{"formula": "rhombohedral CaCdS2", "sg": "R-3m, #166", "xc": "HSE06", "calculated electronic band gap [eV]": 3.5}
{"formula": "rhombohedral PbCdF6", "sg": "R-3, #148", "xc": "DD-r²SCANH with spin-orbit coupling", "calculated electronic band gap [eV]": 6.9}
{"formula": "hexagonal Sr3Co(CN)3", "sg": "P6_3/m, #176", "xc": "G0W0 with spin-orbit coupling", "calculated electronic band gap [eV]": 2.1}
{"formula": "Ca2Pb3O8", "sg": "C2/m", "xc": "r2SCAN", "calculated electronic band gap [eV]": 1.5}
{"formula": "cubic NaFe4P12", "sg": "Im-3, #204", "xc": "r2SCAN", "calculated electronic band gap [eV]": 0.0}
{"formula": "trigonal YSi3O", "sg": "P-3m1, #164", "xc": "HSE06", "calculated electronic band gap [eV]": 1.2}
{"formula": "Mg3CdSb8", "sg": "C222", "xc": "HSE06", "calculated electronic band gap [eV]": 1.3}
{"formula": "BaLa4Si3O13", "sg": "P63", "xc": "DD-r²SCANH with spin-orbit coupling", "calculated electronic band gap [eV]": 7.8}
{"formula": "MgO", "observed": "band gap = 7.8 eV (magnesia)", "xc": "HSE06", "calculated electronic band gap [eV]": 6.5}
{"formula": "orthorhombic InSbSeS2", "sg": "Pnma, #62", "xc": "r²SCAN+rVV10", "calculated electronic band gap [eV]": 1.4}
{"formula": "rhombohedral SnGeSe2", "sg": "R3m, #160", "xc": "HSE06+D3", "calculated electronic band gap [eV]": 0.4}
{"formula": "monoclinic Sb2O5", "sg": "C2/c, #15", "case": "start: r²SCAN", "observed": "Sb2O5 (phase not stated): band gap = 3.0 eV (anodic passive film on the metal)", "xc": "GW (G0W0@r²SCAN)", "calculated electronic band gap [eV]": 2.7}
{"formula": "orthorhombic ZnSi3P2", "sg": "Cmc2_1, #36", "xc": "HSEsol", "calculated electronic band gap [eV]": 1.1}
{"formula": "Hg5Zn7S12", "sg": "C2", "xc": "r²SCANh", "calculated electronic band gap [eV]": 1.8}
{"formula": "trigonal LaTiTaO6", "sg": "P312, #149", "xc": "r²SCANh", "calculated electronic band gap [eV]": 4.9}
{"formula": "triclinic NaCa3Gd4Ti3Ta4NbO28", "sg": "P1, #1", "xc": "HSE06", "calculated electronic band gap [eV]": 4.2}
{"formula": "tetragonal ZnAl2GeSb4", "sg": "I-42m, #121", "xc": "HSE06", "calculated electronic band gap [eV]": 0.8}
{"formula": "rhombohedral Bi2SnS4", "sg": "R-3m, #166", "observed": "Bi2SnS4 (hexagonal): band gap = 0.54 eV", "xc": "HSE06+D3", "calculated electronic band gap [eV]": 0.9}
{"formula": "trigonal KNaCu6S4", "sg": "P-3m1, #164", "xc": "r²SCAN+rVV10", "calculated electronic band gap [eV]": 1.1}
{"formula": "rhombohedral Cs3P7", "sg": "R3, #146", "xc": "r²SCAN+rVV10", "calculated electronic band gap [eV]": 1.2}
{"formula": "arsenopyrite-type RhP2", "sg": "P2_1/c, #14", "observed": "optical gap = 1.0 eV (300 K, direct, approximate)", "xc": "HSE06", "calculated electronic band gap [eV]": 0.8}
{"formula": "tetragonal V7SbO20", "sg": "P4/n, #85", "xc": "HSE06", "calculated electronic band gap [eV]": 2.2}
{"formula": "CaTe2", "sg": "Pa-3", "xc": "HSE06", "calculated electronic band gap [eV]": 2.6}
{"formula": "monoclinic CaPrMgFeO6", "sg": "P2_1, #4", "xc": "HSE06", "remark": "4f levels left out", "calculated electronic band gap [eV]": 2.5}